Simulation summary

When a substrate-free ZrO2 film with a thickness of 6 cation layers, cut parallel to the (010) plane of the polar Pca21 crystal (polar axis c, at -1.5% biaxial strain, bare) is calculated with r²SCAN+rVV10 (remark: not checked against measurements; it may have no barrier to the lower form; only metastable), the surface stress along the cell's 5.01 Å edge (positive if tensile) is -1.38 N/m, the surface stress perpendicular to the cell's 5.01 Å edge (positive if tensile) is 1.67 N/m and the magnitude of the shear surface stress along the cell's 5.01 Å edge is 0.00 N/m.